Calculated properties

Calculations on W3Se5S [Cm] with DFT (LDA) (remark: doubtful: it includes the strain energy of another functional's geometry) yield a ΔH_mix relative to WS₂ (R3m) and WSe₂ (R3m) of 0.355 meV atom⁻¹.